Calculated properties

F-containing O vacancy near the interface of Al$_{2}$O$_{3}$ on an In-terminated InAs(001) surface, 0.4 Å into the amorphous Al2O3 from interface 1, the upper cation-terminated (001) face of InAs against Al2O3 | HISS (remark: one site in one model; shallow levels aren't counted; includes a wider rearrangement of the stack) | stable charge across the gap of InAs: 1 e